Within r²SCAN, Nb₃W₂Mo₃ (Immm) is found to have a bulk modulus of 246 GPa.
LaYMg2 (Fm-3m) was studied in r²SCAN, where its bulk modulus equals 38 GPa.
Within r²SCAN, La₂IrAl₃ (P6₃/mmc) is found to have a bulk modulus of 80 GPa.
Gd₃ScO₆ (R3̄) was studied in r²SCAN, where its bulk modulus equals 150 GPa.